DFT results

We ran r²SCAN+rVV10 on a Cl atom (bonded to 2 Ga of the surface) of reacted ZrCl4 (split into Cl3Zr (on Ga and O) and Cl (on Ga)) on clean β-Ga₂O₃(010) surface (coverage 0.73 per nm²) (remark: the surface is metastable, as it has a lower form; other products may be lower) and found that its closest Cl–Ga contact distance to the surface is 2.22 Å, its d_max(Cl–Ga) to the surface is 2.45 Å and its vertical position with respect to the top non-H surface atom prior to adsorption is 1.3 Å.